Calculated properties

Li2AgSbS4 in I-4 was studied in r²SCAN, where its mean Li on-site force constant equals 42 N/m, its mean Ag on-site force constant equals 47 N/m, its mean Sb on-site force constant equals 288 N/m and its mean S on-site force constant equals 118 N/m.